First-principles data

O₂SnZn, freestanding sheet | r2SCAN (remark: doubtful) | E_vac − E_CBM 5.0 eV
HfSi₂Ti [Cmmm] | PBE | enthalpy of formation -0.5 eV/atom